Calculated properties

ordered Mg0.875Zn0.125O [Cm, #8], fluorine at the oxygen position (site 3 of 8), site fraction 1/32 by r2SCAN → a 21.18 angstrom, lattice parameter b 3.287 angstrom, lattice constant c 5.693 angstrom, average distance from the dopant site to its 4 nearest neighbors 2.149 angstrom, change in average atomic volume 1.156 %
Hf3Zr3CN5 [P3m1], neutral N vacancy (site 5 of 5), 36-atom cell, from the pure elements by HSE06 (remark: doubtful: it includes the strain energy of another functional's geometry) → E_form 3.10 eV
Cu4SnSb [F-43m], As substituting for Sn, 1 in 4 by r2SCAN → ΔE_sub 0.28 eV
(001) V surface [Fd-3m, #227], 6.3 Å thick film by PBEsol → electronic density of states near the Fermi level (within about 0.2 eV) 0.983 states/eV per atom